Computed values

compound & system & method & remark & initial-state C 1s binding-energy shift caused by the defect (one atom 3.7 Å from the defect's centre) [eV] & initial-state Si 2p binding-energy shift caused by the defect (one atom 3.8 Å from the defect's centre) [eV] & initial-state O 1s binding-energy shift caused by the defect (one atom 3.8 Å from the defect's centre) [eV] & initial-state Si 2p binding-energy shift caused by the defect (one atom 3.9 Å from the defect's centre) [eV] & initial-state C 1s binding-energy shift caused by the defect (one atom 4.0 Å from the defect's centre) [eV] & initial-state Si 2p binding-energy shift caused by the defect (one atom 4.1 Å from the defect's centre) [eV] \\
\hline
SiO2 on the polar faces of 4H-SiC (model 4) & regular C-C bond with added 2 F (charge 0; 0.4 Å into the 4H-SiC from the interface at the Si face (0001) of 4H-SiC; nearest its centre are C at 1.2 Å, C at 1.2 Å and F at 1.3 Å) in a stack & PBEsol on HSE06 geometries & atoms' shifts narrowly missed their lab check; one small model of the interface; a bond of the stack has broken; the named bond stays whole, and another breaks & -0.13 & 0.02 & -0.18 & -0.06 & 0.03 & -0.14 \\